Computed values

O3-ScNaO2 was studied in DFT-LDA, where its electron effective mass m* equals 1.05 m0. tetragonal GaZn2PN4 (I-4) ((001)-plane biaxial strain: +2%) was studied in PET-MAD-S 1.6 (machine-learned potential), where its E_strain equals 6.339 meV atom⁻¹ and its avg. in-plane stress (+ = tension) equals 4.690 GPa. Within r2SCAN+D3(BJ)-ATM, PdF4 (Fdd2) is found to have a static dielectric constant ε0 of 5.0. InGa3AlN5 (R3m) was studied in AK13, where its harmonic mean of the directional hole effective masses equals 0.686 m0. Within GGA-PBEsol, monoclinic Ta4CO (C2/m) (same cell size and shape as Ta4CN) (remark: without LO-TO splitting) is found to have a highest Γ-point phonon frequency of 675 1/cm. Ca2CuSi (Fm-3m) was studied in HSE (remark: without LO-TO splitting), where its highest Γ-point phonon frequency equals 233 1/cm. TiTaNbIr (F-43m) was studied in mBEEF, where its E_f equals -0.53 eV atom⁻¹. orthorhombic CoGe2 (cobalt digermanide) (Cmce) (+1.5% biaxial strain parallel to (001), zero out-of-plane strain) was studied in r²SCAN (remark: without LO-TO splitting), where its highest Γ-point phonon frequency equals 275 1/cm. Within DFT-LDA, tetragonal SnFe6Ge (P4/mmm) is found to have a magnetic moment of 1.52 μB per atom. Within vdW-DF-cx, cubic Cd4SeO3 (P-43m) is found to have a G_VRH of 9.89 GPa, an E_VRH of 28.71 GPa, a frequency of the highest optical mode at Γ in the computed cell of 429.7 1/cm, a ΔH_mix relative to CdSe (F-43m) and CdO (F-43m) of 62.26 meV atom⁻¹, a Poisson's ratio from the Hill-averaged bulk and shear moduli of 0.451 and a longitudinal wave velocity of the polycrystalline aggregate of 4.156 km/s. triclinic AlGaZnSeS2Te (P1) was studied in GGA-PBEsol, where its G_VRH equals 25.30 GPa, its E_VRH equals 63.66 GPa, its Poisson's ratio from the Hill-averaged bulk and shear moduli equals 0.258, its longitudinal wave velocity of the polycrystalline aggregate equals 4.225 km/s and its transverse wave speed cT in a polycrystalline solid equals 2.412 km/s. tetragonal In2Cu3Ti (P4/mmm) was studied in GGA-PBEsol, where its crystal density equals 8.360 g/cc, its mean nearest-neighbor separation equals 2.702 Å, its a equals 3.043 Å, its c lattice constant equals 10.04 Å and its mean first-shell distance at the Cu site equals 2.844 Å. Within r²SCAN, tetragonal GaLuY2N (P4/mmm) (same cell size and shape as Y2ScGaN) is found to have a c-axis resistivity–mean free path product of 22.59 10⁻¹⁶ Ω m². trigonal Zn4HgMg3S8 (P3m1) was studied in PET-MAD-S 1.6 (machine-learned potential), where its min. optical phonon freq. at Γ (imag. as negative) equals 22.42 1/cm, its average κL at room temperature equals 4.781 W/mK, its κL perpendicular to c at room temperature equals 6.454 W/mK, its c-axis component of the lattice thermal conductivity tensor at room temperature equals 1.437 W/mK and its mean phonon thermal conductivity κph at room temperature, excluding phonon-isotope scattering equals 4.995 W/mK. orthorhombic Pt3MnO6 (Cmmm) was studied in r²SCAN (remark: not the ground state), where its a equals 7.142 Å, its length of lattice vector b equals 10.02 Å, its c lattice constant equals 3.187 Å, its crystal density equals 10.72 g/cc, its mean nearest-neighbor separation equals 2.023 Å and its mean interatomic distance between platinum and its 4 nearest neighbouring atoms equals 2.012 Å. rhombohedral CdPb4Se2Te3 (R3m) was studied in MACE-MPA-0 (machine-learned potential), where its cell volume per atom equals 31.8 Å3/atom. Within PET-OMat-S (machine-learned potential), CsPbBr2Cl (Cmc21) is found to have an E_f of -1.53 eV atom⁻¹. Within HSE, HfNbSi2C4 (P3m1) (-2.25% biaxial strain in the (0001) plane) is found to have a min. optical phonon freq. at Γ (imag. as negative) of 28.66 1/cm. Within GGA-PBEsol, KMgBiBr6 (P312) (remark: doubtful) is found to have a harmonic mean of the directional hole effective masses of 5.806 m0. orthorhombic KGeO2H (Cmcm) was studied in GGA-PBEsol (remark: doubtful), where its harmonic mean of the directional hole effective masses equals 2.035 m0. tetragonal In4MgAgLa (P4/mmm) was studied in GGA-PBEsol, where its min. optical phonon freq. at Γ (imag. as negative) equals 58.02 1/cm. hexagonal BeSe (beryllium selenide) (P63/mmc) was studied in GGA-PBEsol, where its min. optical phonon freq. at Γ (imag. as negative) equals -166.6 1/cm. Cd2Zn3S4Se (I-4m2) was studied in PBE0+SOC, where its theoretical lowest direct bandgap equals 2.861 eV. Within GW (G0W0 from HSE06), Zn5Se3STe (Cm) (-1% biaxial strain in the (001) plane) is found to have a theoretical band gap of 2.52 eV.